Calculated properties

* BiAsSeTe2, isolated sheet: HSE03 (remark: doubtful) electron affinity χ 4.48 eV